Simulation summary

* non-crystalline SiO2 carrying 4.1 OH per nm² of surface, adsorbed product of the step O-H* + O-TiI3* → (O)2TiI2* + HI (earlier: TiI4 binds at O-H and loses I as HI), θ = 0.69 nm⁻²: r2SCAN on r2SCAN+rVV10 geometries (remark: one small patch, and a learned potential made the glass; the surface is metastable, as it has a lower form; the product may have lower forms) shift of the vacuum level by the adsorbate (relative to the adsorbate-free surface) 0.05 eV
* amorphous HfO2 with 6.7 OH per nm², intact adsorbed SiMe3(NHSiMe3), coverage 0.84 per nm²: r2SCAN on r2SCAN+rVV10 geometries (remark: one small patch, and a learned potential made the glass) shift of the vacuum level by the adsorbate (relative to the adsorbate-free surface) -0.17 eV